Compound, Space group, Theory, Atomic volume [Å³ per atom]
PbSiCSn, R3m, LDA, 20.1
Cs2CuF4, I4/mmm, PBEsol, 18.5